DFT results

1. Ta at the Σ7 (0001) twist grain boundary in hcp Ru, one solute atom per 1.33 nm²: PBEsol (remark: the same calculation in r2SCAN missed its lab check) energy change on moving the solute from a substitutional site in bulk Ru to the most stable segregation site -0.35 eV